Simulation summary

Formula & Symmetry & expt. & Functional & Formation energy per atom [eV per atom] \\
\hline
hexagonal WS$_{2}$ & No. 190 & WS2 (hexagonal, P63/mmc): formation enthalpy -259.4 kJ/mol, or -0.8962 eV/atom (298 K) & HSE06+D3 & -0.89 \\